DFT results

crystal & space group & system & method & remark & result \\
\hline
Ge & - & C interstitial ($\mathrm{C_{i}}$), at the measured lattice, charge +1, C2v symmetry, local vibrational mode: the 2nd highest of 2 & HSE06 & - & harmonic mode frequency ω (64-site supercell, Brillouin zone sampled at one point) 750 cm⁻¹ \\
interstitial H in amorphous Ga-Zn oxide (Ga:Zn = 1:1) & - & 162-atom sample no. 3 & HSE06 (relaxed in HSE06) & a learned potential made the glass; the activation energy is too high, to judge by measurements; the highest saddle's energy is only estimated & activation energy for long-range migration out of the deepest trap site, charge +1 1.41 eV \\
gaseous ZnCl2(OMe2)⁺ & - & doublet, cation of: dichloro(dimethyl ether)zinc & ωB97X-D3(BJ) & - & zero-point vibrational energy (ZPVE) 2.299 eV \\
low-density amorphous InGaZnO$_{4}$ (5.24 g/cm³) & - & O atom (bonded to 2 In and 1 Ga at 1.81 to 2.20 Å), non-defective cell, melt-quench realization 5 & r2SCAN with semicore states & such values missed their lab check; a learned potential made the glass & ¹⁷O quadrupolar coupling constant C_Q 5.61 MHz \\
gaseous Mo(OH)4 & - & name: tetrahydroxomolybdenum & ωB97M-V without VV10//ωB97X-D3(BJ) & not checked against measurements & static isotropic electronic polarizability α$_{iso}$ 8.71 Å³ \\
Si(001) 2×1 surface with the first layer replaced by Ge, without co-adsorbates & - & reaction C2H5* → H* + C2H4(g) (β-hydride elimination; the group's β H atom goes to a surface Ge atom that is two bonds from its site) at the two atoms of one dimer (Ge-C2H5 and Ge-H), surface cell area 2.36 nm² & r2SCAN+rVV10 & not checked against measurements; a state with two lone dangling bonds may have a lower, spin-polarized form; its electronic state is in doubt & ΔE to the non-interacting products (reaction energy) 1.94 eV; desorption energy of the volatile product 0.63 eV \\
amorphous multicomponent oxide with In, Ga and Zn cations in a mole ratio of 1:3:2 & - & Ga atom (bonded to 4 O; 3.65 Å from the defect) at an O vacancy holding one H (charge +1; as H on metal; the missing O was bonded to 1 In, 1 Ga and 2 Zn; nearest metals Ga at 1.8 Å, Zn at 1.9 Å, In at 2.4 Å, Zn at 2.6 Å and Ga at 3.6 Å) & r2SCAN & such values missed their lab check; a learned potential made the glass; the sign means little, as η is near 1 & nuclear quadrupole coupling constant C_Q of ⁷¹Ga -15.8 MHz; η$_{Q}$ 0.90 \\
pyrite-type NiP$_{2}$ & - & - & rev-vdW-DF2 & not checked against measurements & formation enthalpy (from solid Ni and black phosphorus) -0.43 eV atom⁻¹ \\
TaB2 & P6/mmm & H migration by the interstitial mechanism, at the highest saddle for diffusion within the (001) plane, H next to 2 B & r2SCAN & the real crystal is probably full of vacancies, unlike this ideal one; rough, from a coarse k-mesh & Ω$_{rel}$ 3.6 Å³ \\
gas-phase reaction AlMeCl2(NH3) → AlMeCl2 + NH3 & - & - & CCSD(T)//PBE0-D3(BJ) & - & bond dissociation enthalpy (BDE) at 298 K 131.9 kJ mol⁻¹ \\
a-SiO$_{2}$, surface OH number density = 4.1 per nm² & - & etch step (*O)3SiF + HF(g) + H2O(g) → (*O)2SiF2 + *OH + H2O(g) (HF breaking the Si-O back bond, with H2O as the proton's relay), reactant-state bonds at one Si centre: r(Si–F) = 1.58 Å, r(Si–O) = 1.60/1.61/1.63 Å, cell area = 1.45 nm² & r2SCAN+rVV10 & this method missed its lab check on barriers; one patch of a glass that a learned potential made; one site of one small amorphous model; the reference surface relaxed to a lower form; the surface is metastable, as it has a lower form & energy barrier from the adsorbed state 0.83 eV; transition state energy with respect to the separated reactants -0.44 eV; transition-state energy relative to the adsorbed products 1.64 eV \\
interstitial H near the a-Al$_{2}$O$_{3}$/a-InGaZn$_{4}$O$_{7}$ interface & - & 4.5 Å inside a-Al$_{2}$O$_{3}$ from interface 1, coordinated by 1 O (q = +1) or 2 Al (q = -1) & HSE06 & one site in one model; one charge is only metastable; this method missed its lab check & thermodynamic charge-state transition energy (+1/0) measured from the valence band top of amorphous InGaZn$_{4}$O$_{7}$ 5.59 eV; E$_{C}$ − E$_{t}$ (+1/0, a-InGaZn$_{4}$O$_{7}$) -3.11 eV; thermodynamic charge-state transition energy (+1/0) measured from the valence band top of amorphous Al$_{2}$O$_{3}$ 5.70 eV; E$_{C}$ − E$_{t}$ (+1/0, a-Al$_{2}$O$_{3}$) -0.26 eV; thermodynamic charge-state transition energy (+1/-1) measured from the valence band top of amorphous InGaZn$_{4}$O$_{7}$ 3.71 eV; E$_{C}$ − E$_{t}$ (+1/-1, a-InGaZn$_{4}$O$_{7}$) -1.24 eV \\
clean Au(111) & - & ordered monolayer of the carboxylic acid C19H38O2 (R-COOH → RCOO* + ½ H2, R = octadecyl), 4.58 molecules/nm², 1 per cell & rev-vdW-DF2 & this kind of calculation missed its lab check; such tilts were far too large; without the herringbone reconstruction & chain tilt θ$_{t}$ away from the perpendicular to the surface 38 deg \\
Sn-substituted perovskite BaTiO$_{3}$ (3 Sn on Ti sites per 8 formula units) & - & one quasi-random cell, stress-free, space group Cm, pseudocubic axes a ≤ b ≤ c, single domain at 0 K and fixed strain & r2SCAN+rVV10 with PBEsol's Born charges and ε∞ & this method missed its lab check & directionally averaged static relative permittivity ε$_{r}$ 29.2; static ε$_{r}$ (E ∥ a) 29.4; static dielectric tensor component ε$_{bb}$ 29.0; c-axis static κ 29.0 \\
zinc-blende GaAs & F-43m & vacancy of As next to interstitial H, in its lowest form at each charge & HSE06 & - & lowest principal value of the elastic dipole tensor for q = +2, E$_{F}$ = E$_{VBM}$ (positive = expansive) 4.8 eV; median eigenvalue of P$_{ij}$ for q = +2 and E$_{F}$ = E$_{v}$ (positive = lattice expansion) 6.3 eV; maximum eigenvalue of the elastic dipole tensor P$_{ij}$ for q = +2 and E$_{F}$ = E$_{VBM}$ (positive = expansive) 6.3 eV \\
a-In-Ga-O (cation ratio In:Ga = 1:5) & - & O atom (bonded to 3 Ga; 2.51 Å from the defect) at an O vacancy (charge +2; the missing O was bonded to 3 Ga; nearest metals Ga at 2.1 Å, Ga at 2.6 Å, Ga at 2.7 Å, Ga at 3.1 Å and Ga at 3.4 Å) & r2SCAN & not checked against measurements; a learned potential made the glass; includes a lasting rearrangement of the glass; without the cell's charged background, about 0.2 eV higher per unit of positive charge; with the core hole its sign may differ & initial-state oxygen 1s core-electron binding energy minus its mean value in the film without defects 1.11 eV; O 1s binding energy shift without final-state effects, relative to the same atom in the absence of the defect 0.53 eV \\
amorphous In$_{2}$O$_{3}$ & - & O atom (of a hydroxyl; neighbours In at 2.20 Å (which has 5 O), In at 2.21 Å (5 O), In at 2.62 Å (6 O); H at 0.995 Å; 1.0 Å from the defect) at interstitial H (charge +1; as a hydroxyl; nearest metals In at 2.6 Å, In at 2.7 Å, In at 2.8 Å, In at 2.9 Å and In at 3.1 Å), spectrum broadened by 1 eV, photon energies calibrated using the experimental ZnO peak & r2SCAN with half a core hole & not checked against measurements; a learned potential made the glass & cross section at the 1st of 5 maxima in the O K-edge NEXAFS spectrum 0.72 Mb; oxygen K-edge photoabsorption cross section at peak 2 of 5 0.77 Mb; O K-edge NEXAFS cross section at the 3rd of 5 maxima 1.23 Mb; oxygen K-edge X-ray absorption cross section at peak 4 of 5 1.20 Mb; oxygen K-edge X-ray absorption cross section at peak 5 of 5 0.45 Mb \\
first transition state in the aqueous cleavage of the Si-O bond of Si(OH)3-OSi(OH)3 (a cluster model of SiO2) by water (helped by ethylenediamine) & - & 3 further explicit waters, etchant at 1 mol/L, associative path; at this point: Si-O forms and H transfer & ωB97M-V/SMD//B3LYP-D4 & - & Si-O Wiberg bond order (bond to the leaving group) 0.68; intrinsic atomic orbital (IAO) charge on the Si center 1.89 e; leaving-oxygen IAO charge -1.03 e; forming-bond Si–O Wiberg index 0.29 \\
As dangling bond (backed by one Al, one Ga and one In) near the interface of Al$_{2}$O$_{3}$ on As-terminated In$_{0.5}$Ga$_{0.5}$As(001) & - & 1.0 Å into the In0.5Ga0.5As from interface 2, the lower As-terminated (001) face of In0.5Ga0.5As against Al2O3, total charge +1, reaction: As-H + H on an anion → bare As + H2 & HSE06 & one path at one site in one model; the bonds that change differ from those named; an end point may not be fully relaxed; more than one step, with one saddle converged; a lower spin state wasn't relaxed; not checked against measurements & reverse activation energy 0.74 eV \\
the reaction CH2NC(CH2)N* → CH2CN* + CH2N* on Si-terminated NiSi2(111) & - & - & RPBE//rev-vdW-DF2 & - & activation energy (E$_{a}$) relative to the adsorbed reactant state 0.48 eV \\
clean W(110) & - & ordered monolayer of the sulfonic acid C6H6O3S (R-SO3H → RSO3* + ½ H2, R = phenyl), 4.04 molecules/nm², 2 per cell & rev-vdW-DF2 & this kind of calculation missed its lab check; such changes were mostly too negative & work-function modification Δϕ due to the coating -3.14 eV \\
gaseous RuO2I & - & name: iododioxoruthenium & ωB97X-D3(BJ) & - & Ru–O distance (center to ligand) 1.642 Å; Ru-I internuclear distance 2.490 Å; I–Ru–O angle 115 deg; angle between two Ru–O bonds 131 deg \\
amorphous silicon oxycarbide with 9% C and no H (modelled as Si42C10O64) & - & one H2 molecule, at one cell's bottleneck, in a ring of 10 Si, 1 C and 9 O atoms, centred 2.33 Å from the nearest atom of the undisturbed glass, closest contact H to O 2.20 Å & transition-state theory on r2SCAN+rVV10 & not checked against measurements; the glass is a bond-switching model; uncertain by an order of magnitude or more; a real film may be far more permeable & log10 P at 25 °C for that cell (dilute-gas permeability P in mol/(m·s·Pa)) -16.9; log10 P at 200 °C for that cell (dilute-gas permeability P in mol/(m·s·Pa)) -15.5; log10 P at 400 °C for that cell (dilute-gas permeability P in mol/(m·s·Pa)) -14.8; log10 P at 900 °C for that cell (dilute-gas permeability P in mol/(m·s·Pa)) -13.9 \\
gas-phase reaction CH3CH2SH + cyclo[OSiH2OSiH2OSiH2] → CH3CH2SSiH2OSiH2OSiH2OH & - & second reactant: a molecular model of a siloxane ring of three Si; surface modeled: silica & transition-state theory with Eckart tunneling on ωB97M-V//ωB97X-D3(BJ) & not checked against measurements & common logarithm of the limiting high-pressure reaction probability per collision at 100 °C -24.3; common logarithm of the limiting high-pressure reaction probability per collision at 200 °C -20.4; common logarithm of the limiting high-pressure reaction probability per collision at 300 °C -17.8; common logarithm of the limiting high-pressure reaction probability per collision at 400 °C -15.9 \\